{"formula": "O-deficient site (V_O) with added N close to the a-HfO₂/a-In₂O₃ interface", "case": "1.0 Å into the a-HfO₂ from interface 1", "xc": "HSE06", "remark": "one site in one model; shallow levels aren't counted; includes a wider rearrangement of the stack", "stable charge state at the VBM of amorphous In₂O₃ [e]": 4, "q at E_F = E_CBM of amorphous In₂O₃ [e]": -1}